Computed values

At the PBEsol level, Zr3Si3N8 (space group R3) shows a hole effective mass mh* harmonically averaged over directions of 1.473 m0.